Calculated properties

Sc10InGaN12 (space group C2/m, monoclinic) was studied in revTPSS (remark: doubtful: it includes the strain energy of another functional's geometry), where its alloy formation enthalpy from the P2/m parent compounds Sc5InN6 and Sc5GaN6 equals 3.153 meV per atom.
Within PBE, a gallium substitutional on silicon in willemite-II Si3N4 (space group I-43d, cubic) (sublattice concentration 1/12) is found to have a substitutional energy of 2.96 eV.
MgZn2Al2Si3N8 (space group Pm, monoclinic) was studied in SevenNet-l3i5 (machine-learned potential), where its bulk modulus B_0 equals 180 GPa.
The (11-20) facet of CdHgZnSe3 (space group P3m1, trigonal) (t_film = 4.3 Å) was studied in PBEsol (remark: doubtful: it includes the strain energy of another functional's geometry), where its E_surf equals 0.30 J/m².
The (111) facet of TeS3 (space group Im-3m, cubic) (t_film = 8.0 Å) was studied in PBEsol (remark: doubtful: it includes the strain energy of another functional's geometry), where its E_surf equals 0.59 J/m².
ordered In0.2Ga0.2Al0.6As (space group Imm2, orthorhombic) was studied in PBEsol, where its V/N equals 23.9 Å^3/atom.
Within PBEsol, the (100) surface of Zr2CN (space group P4/nmm) (4.9 Å film) is found to have an E_surf of 3.38 J/m².
A silver substitutional on mercury in HgBa2CuO4 (space group P4/mmm, tetragonal) (sublattice concentration 1/4) was studied in MACE-MPA-0 (machine-learned potential), where its substitutional energy equals 0.57 eV.
Within LAK, a chlorine substitutional on tellurium in Pb3S2Te (space group P-3m1, trigonal) (sublattice concentration 1/4) (remark: doubtful: it includes the strain energy of another functional's geometry) is found to have a substitutional energy of -0.94 eV.
Within MACE-MPA-0 (machine-learned potential), TiNb3C4 (space group Pm-3m, cubic) is found to have a bulk modulus B_0 of 312 GPa.
The (010) surface of HfTiN2 (space group Pmmn) (6.6 Å film) was studied in PBE, where its E_surf equals 1.43 J/m².
The (11-20) surface of In2AlP2As (space group P3m1) (6.2 Å film) was studied in GLLB-SC, where its computed band gap equals 1.64 eV.
Within PBEsol, a neutral oxygen vacancy in ScAlO3 (space group R3c, rhombohedral) (40-atom host supercell, chemical potentials taken from the elemental phases) is found to have an E_form of 6.61 eV.
A neutral gallium vacancy (6-fold site) in GaAlO3 (space group Cm, monoclinic) (30-atom host supercell, chemical potentials taken from the elemental phases) was studied in WC (remark: doubtful: it includes the strain energy of another functional's geometry), where its E_form equals 9.56 eV.
Within PET-OMat-S (machine-learned potential), EuSnN2 (space group P3m1, trigonal) is found to have a V/N of 18.5 Å^3/atom.
Within PBE, a tin substitutional on indium (next to 1 As and 3 P) in ordered InP0.5As0.5 (space group R3m, rhombohedral) (sublattice concentration 1/14) is found to have an a of 4.301 Å, a lattice constant c of 21.23 Å, an average distance from the dopant site to its 4 nearest neighbors of 2.645 Å and a ΔV_atom/V_atom of 0.813 %.
Within PBE, the (110) facet of Pb3SnSeTe3 (space group P4/mmm, tetragonal) (t_film = 16.1 Å) is found to have a computed band gap of 0.19 eV.
The (101) facet of CoNiSi4 (space group P4/mmm, tetragonal) (t_film = 6.2 Å) was studied in PBE (remark: doubtful: it includes the strain energy of another functional's geometry), where its E_surf equals 1.34 J/m².
Te substituting for As in GaAs (space group Cmc21) (under +1% of biaxial strain in the (10-10) plane, 1 in 16) was studied in PBEsol, where its a equals 4.028 Å, its lattice constant b equals 6.944 Å, its lattice constant c equals 6.640 Å, its average distance from the dopant site to its 4 nearest neighbors equals 2.692 Å and its ΔV_atom/V_atom equals 1.098 %.
Within RPBE, TaNbWCo9 (space group R3m, rhombohedral) (remark: doubtful: it includes the strain energy of another functional's geometry) is found to have a formation energy from the elements of -0.10 eV/atom.
The (10-10) facet of wurtzite CdSe (t_film = 3.7 Å) was studied in LDA, where its average nearest-neighbor distance ⟨d_NN⟩ equals 2.529 Å, its film thickness measured between the outermost atomic centers equals 1.863 Å and its shortest interatomic distance equals 2.529 Å.
The (110) facet of LiMg2Ag (space group Fm-3m, cubic) (t_film = 11.8 Å) was studied in PBE, where its computed band gap equals 0.00 eV.
Within LDA, the (110) facet of NbRu2Al (space group P4/mmm, tetragonal) (t_film = 4.3 Å) is found to have an average nearest-neighbor distance ⟨d_NN⟩ of 2.537 Å, a film thickness measured between the outermost atomic centers of 2.308 Å and a shortest interatomic distance of 2.526 Å.
Na2Li2AgCl3Br2 (space group Imm2, orthorhombic) was studied in PET-MAD-S 1.6 (machine-learned potential), where its highest Γ-point phonon frequency of the simulation cell equals 302.2 cm⁻¹.
Within r²SCAN+rVV10, a sheet of WReS3Te (space group P21/m) (2 layers) is found to have a cleavage energy E_cl of 0.39 J/m².
PtPd4 (space group R-3m, rhombohedral) was studied in PBEsol, where its a equals 2.743 Å and its lattice constant c equals 33.68 Å.
The (001) facet of bcc Fe (space group Im-3m, cubic) (t_film = 11.2 Å) was studied in PBEsol (remark: doubtful), where its film thickness measured between the outermost atomic centers equals 9.764 Å.
The (11-20) facet of ordered Ta0.5Nb0.5Fe2Al (space group R-3m, rhombohedral) (t_film = 4.2 Å) was studied in PBE (remark: doubtful), where its E_surf equals 2.57 J/m².
ordered Mg0.75Cd0.25O (space group P-43m, cubic) was studied in RPBE, where its formation energy from the elements equals -2.19 eV/atom.
ordered Hf0.5Ti0.5GeSi (space group F222, orthorhombic) was studied in PBE, where its density of electronic states g(E) within roughly 0.2 eV on either side of the Fermi level equals 0.340 states/eV per atom.
Within PBEsol, a neutral zirconium vacancy (4-fold site) in ordered Hf0.25Zr0.5Ti0.25O2 (space group I-4, tetragonal) (24-atom host supercell, chemical potentials taken from the elemental phases) is found to have an E_form of 16.50 eV.
Within PBE, neutral germanium on the molybdenum site in MoGeSi (space group I4mm, tetragonal) (27-atom host supercell, chemical potentials taken from the elemental phases) is found to have an E_form of 4.54 eV.